{"formula": "(101) surface of α-cristobalite SiO2 with 4.9 Q³ silanols per nm²", "case": "reaction O-SiH2(NEt2)* + NH2 → O-SiH2(NEtCHMe)* + NH3 (hydrogen abstraction by a radical; following O-H* + SiH2(NEt2)2 → O-SiH2(NEt2)* + HNEt2; the grafted Si is bonded to one O of the surface), 1.63 nm² cell", "xc": "HSE06-D3(BJ)//r²SCAN+rVV10 with a ωB97M-V cluster correction", "remark": "not checked against measurements; depends by tenths of an eV on whether the radical is hydrogen-bonded; depends on whether the radical takes a hydrogen bond", "E(TS) − E(adsorbed reactants) [eV]": 0.31, "TS energy relative to isolated reactants [eV]": 0.23, "backward activation energy from the adsorbed product complex [eV]": 1.02, "effective barrier with desorption included (largest climb from any state to a later one along the reaction path) [eV]": 0.31}